DFT results

Q: What does DFT-PBEsol give for 4H-SiC (No. 186) (-1% uniaxial strain parallel to [0001])?
A: The lattice constant a is 3.081 Å, the lattice constant c is 9.975 Å, the density is 3.248 g/cm³, the mean distance to the nearest neighbour is 1.879 Å, the shortest distance from Si to its first shell of neighbours is 1.876 Å and the longest distance from Si to its first shell of neighbours is 1.883 Å.
In the lab, unstrained SiC (4H, P63mc) shows a = 3.08 Å (may contain about 1 at% Al, X-ray diffraction) and a density of 3.2 g/cm³.

Task: estimate the DFT-r2SCAN result for Zn₄SSe₃ (No. 1) (Cm ordering, 42% unlike pairs).
Answer: lattice constant a 3.957 Å, lattice constant b 6.851 Å, lattice constant c 6.853 Å, density 5.029 g/cm³ and mean distance to the nearest neighbour 2.392 Å

Task: estimate the DFT-PBE result for Hf₃Al₃C₅ (No. 194) (at p = 4 GPa).
Answer: lattice constant a 3.309 Å, lattice constant c 27.28 Å, density 8.684 g/cm³, mean distance to the nearest neighbour 2.121 Å, shortest distance from C to its first shell of neighbours 1.911 Å and longest distance from C to its first shell of neighbours 2.340 Å

Q: What does PBE+U give for TmCrTeO6 (P-31c)?
A: The lattice constant a is 5.170 Å and the lattice constant c is 9.645 Å.